Calculated properties

DFT (PBEsol) predicts that Li2Mg4CoAu (space group R-3m) (-2.4% uniaxial strain along [0001]) has an electronic density of states near the Fermi level (within about 0.2 eV) of 0.529 states/eV per atom, a strain energy of 3.614 meV per atom and a σ (uniaxial, tension positive) of -3.032 GPa.